{"compound": "the aqueous reaction HF + Si(OH)3(NHSi(OH)3) → Si(OH)3(NH2) + SiF(OH)3", "system": "undissociated molecules at 1 mol/L in pure water, no explicit solvent", "method": "PBE0-D3(BJ)/SMD//B3LYP-D4", "remark": "checked against only a few measurements; the continuum hydrates HF too weakly", "Gibbs free energy of reaction at 25 °C [kJ mol⁻¹]": -70.1}
{"compound": "aqueous reaction with reactants Br2 and SiF2(SiH3)2 and products SiF2Br(SiH3) and SiH3Br", "system": "1 molar in pure water, molecules treated as undissociated, explicit solvent omitted", "method": "r2SCAN-D4/SMD//B3LYP-D4", "remark": "checked against only a few measurements", "Gibbs free energy of reaction at 25 °C [kJ mol⁻¹]": -293.1}
{"compound": "transformation of Si(OH)3(OBF(OH)) into BF2(OH) and Si(OH)4 by reaction with HF under aqueous conditions", "system": "1 molar in pure water, molecules treated as undissociated, explicit solvent omitted", "method": "ωB97M-V/SMD//B3LYP-D4", "remark": "ωB97M-V favors borates' fluorination far too much, to judge by measurements; the continuum hydrates HF too weakly", "Gibbs free energy of reaction at 25 °C [kJ mol⁻¹]": -17.8, "electronic energy of reaction [kJ mol⁻¹]": -8.6}
{"compound": "aqueous reaction H2O + H16GeSi9 (SMILES [SiH2]1[SiH]2[SiH2][SiH]3[SiH2][SiH]1[SiH2][SiH]([SiH2]2)[GeH2]3) → H18GeOSi9 (SMILES O[SiH]1[SiH2][SiH]2[SiH2][SiH]([GeH3])[SiH2][SiH]([SiH2]1)[SiH2]2)", "system": "1 molar in pure water, molecules treated as undissociated, explicit solvent omitted", "method": "LC-ωPBE-D3(BJ)/SMD//B3LYP-D4", "remark": "checked against only a few measurements", "Gibbs free energy of reaction at 25 °C [kJ mol⁻¹]": 1.2}
{"compound": "formation of SiF3(OP(O)(OH)2) and HF from SiF4 and H3PO4 in water", "system": "1 molar in pure water, molecules treated as undissociated, explicit solvent omitted", "method": "ωB97M-V/SMD//B3LYP-D4", "remark": "checked against only a few measurements; the continuum hydrates HF too weakly", "Gibbs free energy of reaction at 25 °C [kJ mol⁻¹]": 36.2, "electronic energy of reaction [kJ mol⁻¹]": 29.7}
{"compound": "aqueous reaction with reactants HCl and InCl2(PH2)(H2O) and products PH3 and InCl3(H2O)", "system": "1 molar in pure water, molecules treated as undissociated, explicit solvent omitted", "method": "ωB97M-V/SMD//B3LYP-D4", "remark": "checked against only a few measurements", "Gibbs free energy of reaction at 25 °C [kJ mol⁻¹]": -50.0, "electronic energy of reaction [kJ mol⁻¹]": -50.1}
{"compound": "aqueous-phase reaction of H2SO4 with Ga(OH)2(AsH2)(H2O) to form S(O)2(OH)(OGa(OH)2(H2O)) and AsH3", "system": "1 molar in pure water, molecules treated as undissociated, explicit solvent omitted", "method": "PBE0-D3(BJ)/SMD//B3LYP-D4", "remark": "checked against only a few measurements", "Gibbs free energy of reaction at 25 °C [kJ mol⁻¹]": -51.8}
{"compound": "the aqueous reaction HF + GeF(OH)2(OSiH3) → SiH3(OH) + GeF2(OH)2", "system": "undissociated molecules at 1 mol/L in pure water, no explicit solvent", "method": "ωB97M-V/C-PCM//B3LYP-D4", "remark": "checked against only a few measurements", "Gibbs free energy of reaction at 25 °C [kJ mol⁻¹]": -11.9}
{"compound": "the aqueous reaction H2O + Si(OH)(GeH3)3 → Si(OH)2(GeH3)2 + GeH4", "system": "undissociated molecules at 1 mol/L in pure water, no explicit solvent", "method": "ωB97M-V/SMD//B3LYP-D4", "remark": "checked against only a few measurements", "Gibbs free energy of reaction at 25 °C [kJ mol⁻¹]": -86.4, "electronic energy of reaction [kJ mol⁻¹]": -68.3}
{"compound": "aqueous reaction with reactants CH3C(O)OOH and Si(OH)(GeH3)3 and products CH3COOH and Si(OH)(GeH3)2(OGeH3)", "system": "1 molar in pure water, molecules treated as undissociated, explicit solvent omitted", "method": "LC-ωPBE-D3(BJ)/SMD//B3LYP-D4", "remark": "checked against only a few measurements", "Gibbs free energy of reaction at 25 °C [kJ mol⁻¹]": -443.6}
{"compound": "the aqueous reaction H3PO4 + Si(OH)3(OSiF2(OSi(OH)3)) → SiF2(OSi(OH)3)(OP(O)(OH)2) + Si(OH)4", "system": "undissociated molecules at 1 mol/L in pure water, no explicit solvent", "method": "LC-ωPBE-D3(BJ)/SMD//B3LYP-D4", "remark": "checked against only a few measurements", "Gibbs free energy of reaction at 25 °C [kJ mol⁻¹]": 13.5}
{"compound": "transformation of Si(OH)3(OSiF2(OH)) into SiF2(OH)2 and SiF(OH)3 by reaction with HF under aqueous conditions", "system": "1 molar in pure water, molecules treated as undissociated, explicit solvent omitted", "method": "ωB97M-V/SMD//B3LYP-D4", "remark": "checked against only a few measurements; the continuum hydrates HF too weakly", "Gibbs free energy of reaction at 25 °C [kJ mol⁻¹]": -36.7, "electronic energy of reaction [kJ mol⁻¹]": -22.7}
{"compound": "the aqueous reaction HCl + Ti(OH)3(NHTi(OH)3) → Ti(OH)3(NH2) + TiCl(OH)3", "system": "undissociated molecules at 1 mol/L in pure water, no explicit solvent", "method": "ωB97M-V/C-PCM//B3LYP-D4", "remark": "checked against only a few measurements", "Gibbs free energy of reaction at 25 °C [kJ mol⁻¹]": -112.0}
{"compound": "the aqueous reaction HCl + InCl2(AsH2)(H2O) → AsH3 + InCl3(H2O)", "system": "undissociated molecules at 1 mol/L in pure water, no explicit solvent", "method": "PBE0-D3(BJ)/SMD//B3LYP-D4", "remark": "checked against only a few measurements", "Gibbs free energy of reaction at 25 °C [kJ mol⁻¹]": -23.3}
{"compound": "the aqueous reaction H2O + Ge(OH)(GeH3)(SiH3)2 → Ge(OH)2(GeH3)(SiH3) + SiH4", "system": "undissociated molecules at 1 mol/L in pure water, no explicit solvent", "method": "PBE0-D3(BJ)/SMD//B3LYP-D4", "remark": "checked against only a few measurements", "Gibbs free energy of reaction at 25 °C [kJ mol⁻¹]": -11.4}
{"compound": "transformation of Mo(O)2(OH)(OMo(O)2(OH)) into Mo(O)2F(OH) and Mo(O)2(OH)2 by reaction with HF under aqueous conditions", "system": "1 molar in pure water, molecules treated as undissociated, explicit solvent omitted", "method": "LC-ωPBE-D3(BJ)/SMD//B3LYP-D4", "remark": "checked against only a few measurements; the continuum hydrates HF too weakly", "Gibbs free energy of reaction at 25 °C [kJ mol⁻¹]": -12.6}
{"compound": "the aqueous reaction Si(OH)3(OB(OH)2) + H2O2 → B(OH)2(OOH) + Si(OH)4", "system": "undissociated molecules at 1 mol/L in pure water, no explicit solvent", "method": "ωB97M-V/SMD//B3LYP-D4", "remark": "checked against only a few measurements", "Gibbs free energy of reaction at 25 °C [kJ mol⁻¹]": 6.3, "electronic energy of reaction [kJ mol⁻¹]": 10.9}
{"compound": "transformation of SiF3(OB(OH)2) into SiF4 and B(OH)3 by reaction with HF under aqueous conditions", "system": "1 molar in pure water, molecules treated as undissociated, explicit solvent omitted", "method": "ωB97M-V/C-PCM//B3LYP-D4", "remark": "ωB97M-V favors borates' fluorination far too much, to judge by measurements", "Gibbs free energy of reaction at 25 °C [kJ mol⁻¹]": -23.2}
{"compound": "transformation of Zr(OH)3(OHf(OH)3) into Hf(OH)4 and Zr(OH)4 by reaction with H2O under aqueous conditions", "system": "1 molar in pure water, molecules treated as undissociated, explicit solvent omitted", "method": "LC-ωPBE-D3(BJ)/SMD//B3LYP-D4", "remark": "checked against only a few measurements", "Gibbs free energy of reaction at 25 °C [kJ mol⁻¹]": 3.0}
{"compound": "aqueous reaction with reactants H2O and In(OH)2(PH2)(H2O) and products PH3 and In(OH)3(H2O)", "system": "1 molar in pure water, molecules treated as undissociated, explicit solvent omitted", "method": "PBE0-D3(BJ)/SMD//B3LYP-D4", "remark": "checked against only a few measurements", "Gibbs free energy of reaction at 25 °C [kJ mol⁻¹]": 33.1}
{"compound": "the aqueous reaction HF + Y(OH)2(OYF(OH)(H2O))(H2O) → YF2(OH)(H2O) + Y(OH)3(H2O)", "system": "undissociated molecules at 1 mol/L in pure water, no explicit solvent", "method": "r2SCAN-D4/SMD//B3LYP-D4", "remark": "checked against only a few measurements; the continuum hydrates HF too weakly", "Gibbs free energy of reaction at 25 °C [kJ mol⁻¹]": -29.9}
{"compound": "aqueous reaction with reactants HF and SiH2F2 and products SiHF3 and H2", "system": "1 molar in pure water, molecules treated as undissociated, explicit solvent omitted", "method": "DLPNO-CCSD(T)/CBS//B3LYP-D4 plus ωB97M-V/SMD solvation", "remark": "checked against only a few measurements; the continuum hydrates HF too weakly", "Gibbs free energy of reaction at 25 °C [kJ mol⁻¹]": -118.5}
{"compound": "aqueous reaction HF + [Si(OH)3(OAl(OH)3)]⁻ → SiF(OH)3 + [Al(OH)4]⁻", "system": "1 molar in pure water, molecules treated as undissociated, explicit solvent omitted", "method": "ωB97M-V/C-PCM//B3LYP-D4", "remark": "checked against only a few measurements; continuum solvation is poor at so high a charge", "Gibbs free energy of reaction at 25 °C [kJ mol⁻¹]": -0.2}
{"compound": "aqueous reaction with reactants H2O2 and GeH(OH)2(GeH3) and products H2O and Ge(OH)3(GeH3)", "system": "1 molar in pure water, molecules treated as undissociated, explicit solvent omitted", "method": "ωB97M-V/C-PCM//B3LYP-D4", "remark": "checked against only a few measurements", "Gibbs free energy of reaction at 25 °C [kJ mol⁻¹]": -377.8}
{"compound": "the aqueous reaction NH2OH + Al(OH)2(NHAl(OH)2(H2O))(H2O) → Al(OH)2(ONH2)(H2O) + Al(OH)2(NH2)(H2O)", "system": "undissociated molecules at 1 mol/L in pure water, no explicit solvent", "method": "r2SCAN-D4/SMD//B3LYP-D4", "remark": "checked against only a few measurements", "Gibbs free energy of reaction at 25 °C [kJ mol⁻¹]": -58.4}
{"compound": "transformation of Sn(OH)3(OIn(OH)2(H2O)) into In(OH)3(H2O) and SnF(OH)3 by reaction with HF under aqueous conditions", "system": "1 molar in pure water, molecules treated as undissociated, explicit solvent omitted", "method": "ωB97M-V/C-PCM//B3LYP-D4", "remark": "checked against only a few measurements", "Gibbs free energy of reaction at 25 °C [kJ mol⁻¹]": -17.2}
{"compound": "the aqueous reaction S(O)2(OH)(OOH) + SiH2(SiH3)2 → H2SO4 + SiH(OH)(SiH3)2", "system": "undissociated molecules at 1 mol/L in pure water, no explicit solvent", "method": "r2SCAN-D4/SMD//B3LYP-D4", "remark": "checked against only a few measurements", "Gibbs free energy of reaction at 25 °C [kJ mol⁻¹]": -409.7}
{"compound": "aqueous reaction with reactants S(O)2(OH)(OOH) and GeH2(SiH3)2 and products H2SO4 and GeH2(SiH3)(OSiH3)", "system": "1 molar in pure water, molecules treated as undissociated, explicit solvent omitted", "method": "ωB97M-V/SMD//B3LYP-D4", "remark": "checked against only a few measurements", "Gibbs free energy of reaction at 25 °C [kJ mol⁻¹]": -440.6, "electronic energy of reaction [kJ mol⁻¹]": -444.6}
{"compound": "reaction SiF(NH2)2(N(SiH3)2) + H2O → SiF(OH)(NH2)2 + SiH3(NHSiH3) in aqueous solution", "system": "1 molar in pure water, molecules treated as undissociated, explicit solvent omitted", "method": "LC-ωPBE-D3(BJ)/SMD//B3LYP-D4", "remark": "checked against only a few measurements", "Gibbs free energy of reaction at 25 °C [kJ mol⁻¹]": -33.9}
{"compound": "aqueous reaction H15FSi10 (SMILES F[Si]12[SiH2][SiH]3[SiH2][SiH]([SiH2][SiH]([SiH2]3)[SiH2]1)[SiH2]2) + H2O2 → H15FOSi10 (SMILES F[Si]12O[SiH2][SiH]3[SiH2][SiH]([SiH2][SiH]([SiH2]3)[SiH2]1)[SiH2]2) + H2O", "system": "1 molar in pure water, molecules treated as undissociated, explicit solvent omitted", "method": "ωB97M-V/SMD//B3LYP-D4", "remark": "checked against only a few measurements", "Gibbs free energy of reaction at 25 °C [kJ mol⁻¹]": -499.6, "electronic energy of reaction [kJ mol⁻¹]": -514.2}
{"compound": "aqueous reaction with reactants H2O2 and Si(OH)(OSiH3)3 and products Si(OH)(OOH)(OSiH3)2 and SiH3(OH)", "system": "1 molar in pure water, molecules treated as undissociated, explicit solvent omitted", "method": "DLPNO-CCSD(T)/CBS//B3LYP-D4 plus ωB97M-V/SMD solvation", "remark": "checked against only a few measurements", "Gibbs free energy of reaction at 25 °C [kJ mol⁻¹]": 30.0}
{"compound": "aqueous reaction with reactants H2O2 and GeH(GeH3)3 and products H2O and GeH(GeH3)2(OGeH3)", "system": "1 molar in pure water, molecules treated as undissociated, explicit solvent omitted", "method": "ωB97M-V/SMD//B3LYP-D4", "remark": "checked against only a few measurements", "Gibbs free energy of reaction at 25 °C [kJ mol⁻¹]": -335.4, "electronic energy of reaction [kJ mol⁻¹]": -348.7}